First-principles data

2-atom Rh nanocluster on the (101) face of α-cristobalite SiO2 carrying 2.4 Me3SiO groups/nm² and 2.4 OH groups/nm², without surface reaction; rev-vdW-DF2 (remark: the same calculation in r2SCAN+rVV10 missed its lab check; may include a change of the surface itself; an atom lies within the surface; rests on an intact structure that is metastable against reacting with the surface; the flat form isn't level); energy of the heaped or upright form less the flat-lying form 0.78 eV
the gas-phase dissociative ionization e⁻ + Pd(CO)4 → Pd(CO)3⁺ + CO + 2 e⁻; B2GP-PLYP-D3(BJ)//ωB97X-D3(BJ) (remark: not checked against measurements); thermodynamic threshold energy at 0 K 9.10 eV
low-density amorphous InGaZnO4 (4.75 g/cm³), O atom (bonded to 1 In, 1 Ga and 2 Zn; 3.08 Å from the defect) at an O vacancy holding two H (charge +2; as one H on metal and a hydroxyl; the missing O was bonded to 1 Ga and 2 Zn; nearest metals Ga at 1.8 Å, Zn at 2.5 Å, Zn at 2.8 Å, In at 3.1 Å and Ga at 3.7 Å); LAK on r2SCAN geometries (remark: such values missed their lab check; a learned potential made the glass); nuclear quadrupole coupling constant C_Q of ¹⁷O 1.65 MHz
gas-phase adduct of WOF4 with CH3OH preceding protonolysis to WO(CH3O)F3 and HF, spin multiplicity 1; r2SCAN-D4//ωB97X-D3(BJ) (remark: not checked against measurements); enthalpy relative to the separated reactants at 298 K -85.2 kJ mol⁻¹
baddeleyite-type HfO2, Si substituting for Hf; r2SCAN with HSE06 band edges (remark: the host's gap may be too narrow; the carriers probably lie mostly on the host's atoms); (0/-) charge transition level above the VBM 4.47 eV; (0/-) charge transition level below the CBM 1.21 eV
GaP in F-43m, #216, slip by 1/2[1-10] on (111), shuffle-set slip, 10×10²⁰ valence-band holes per cubic centimeter; PBEsol on r2SCAN geometries (remark: not checked against measurements); unstable stacking-fault energy, relaxed only along the normal 1333 mJ/m²
CH3NH* → CH3* + NH* on Co(0001); optB88-vdW//rev-vdW-DF2 (remark: not checked against measurements); reaction energy E_rxn, non-interacting separate adsorbates -0.53 eV
amorphous multicomponent oxide with In, Ga and Zn cations in a mole ratio of 1:3:2, O atom (bonded to 1 In and 2 Ga; 2.62 Å from the defect) at an O vacancy holding two H (charge 0; as two H on metals; the missing O was bonded to 1 Ga and 3 Zn; nearest metals Ga at 1.8 Å, Zn at 2.0 Å, Zn at 2.2 Å, Zn at 2.2 Å and Ga at 3.0 Å); HSE06 on r2SCAN geometries (remark: such values missed their lab check; a learned potential made the glass; the sign means little, as η is near 1); nuclear quadrupole coupling constant C_Q of ¹⁷O -4.92 MHz